Calculations on MgHg4SeTe4 (space group Imm2) with PET-OMat-S (machine-learned potential) yield a wavenumber of the lowest-lying optical phonon at the Brillouin zone centre (negative if imaginary) of 19.65 1/cm.

With vdW-DF3-opt1, we obtain for tetragonal Ti-V compound TiV3 (space group P4/mmm, No. 123) a C13 of 141.6 GPa, a C33 of 227.3 GPa, a C44 of 16.44 GPa, a Hill-averaged Poisson ratio of 0.427, a polycrystalline longitudinal sound velocity of 5.825 km s⁻¹ and a polycrystalline transverse sound velocity of 2.083 km s⁻¹.

Calculations on orthorhombic Y-Ni-Al compound YNi3Al2 (space group Cmmm, No. 65) with PET-OMat-S (machine-learned potential) yield a wavenumber of the lowest-lying optical phonon at the Brillouin zone centre (negative if imaginary) of 102.2 1/cm.

Calculations on trigonal CsRbLiRhBr6 (space group P3m1, No. 156) (+1.5% (11-20) biaxial strain) with DFT-PBEsol yield a wavenumber of the lowest-lying optical phonon at the Brillouin zone centre (negative if imaginary) of 32.91 1/cm, an average high-frequency dielectric constant of 3.712 and a mean long-wavelength refractive index of 1.927.

Calculations on monoclinic HgNO2 (space group P21/c, No. 14) (at 6 GPa) with DD-RSH-CAM+SOC yield a theoretical band gap Eg of 2.7 eV.

Calculations on tetragonal Mg-La-Y compound MgLa2Y (space group P4mm, No. 99) with DFT (LDA) yield a V/N of 29 Å³/atom.

Calculations on cubic Zn-Pd-Cu compound Zn3PdCu4 (space group Im-3m, No. 229) with SOGGA yield a DOS within ~0.4 eV of EF of 0.293 states/eV per atom, a shear modulus (VRH average) of 34.24 GPa, a modulus of elasticity (Hill average) of 95.63 GPa, a maximum zone-centre vibrational frequency of the computational cell of 263.5 1/cm and a Hill-averaged Poisson ratio of 0.397.

With DFT-PBEsol, we obtain for tetragonal La-Ga-Al compound LaGa3Al (space group I4mm, No. 107) a bulk modulus K of 73 GPa.